Computed values

rhombohedral Na2OsSbO6 (R32) by r²SCAN+rVV10 → density 6.79 g/cm³, energy above competing phases 52 meV/atom, cohesive energy 4.68 eV/atom
orthorhombic Pb2OIF (Cmme) by DFT (r2SCAN) → density 7.95 g/cm³, energy above competing phases -41 meV/atom, cohesive energy 3.70 eV/atom